Computed values

According to r2SCAN+SOC, Sc2GeTe (space group P63/mmc, no. 194) has a mean atomic volume of 23 Å³/atom.